[r²SCAN with HSE06 band edges] ferroelectric LiTaO3 (R3c), Cu on Li's site, with the pure elements as reservoirs (remark: not checked against measurements): formation energy with Fermi level in mid gap = 3.34 eV, most stable charge with Fermi level in mid gap = 1 e
[RPBE on rescaled rev-vdW-DF2 geometries] Br in place of one Si atom in the top plane of the Ru/Si-terminated CsCl-type RuSi(110) surface, Br moves off-site on relaxation (remark: the same calculation in rev-vdW-DF2 missed its lab check on pure metals): substitution energy (Br taken from gaseous HBr minus ½ H2, Si returned to solid Si) = 0.61 eV, segregation energy (from the like site 4.2 Å deep, negative if this site is favored) = -4.89 eV